{"compound": "bare W(110)", "system": "surface W atom (bonded to 10 W, and to 2 C of the adsorbate; level with the adsorbate-free surface's top heavy atom; one of 2 alike) beside intact adsorbed pyrrole, coverage 0.88 per nm²", "method": "PBEsol ΔSCF on r2SCAN+rVV10 geometries", "remark": "its lab check passed, but had no case like this", "Fermi-referenced W 4f7/2 XPS binding energy calibrated to a single measured peak [eV]": 31.02, "binding energy offset of the tungsten 4f7/2 photoemission peak from the substrate's own peak [eV]": -0.37}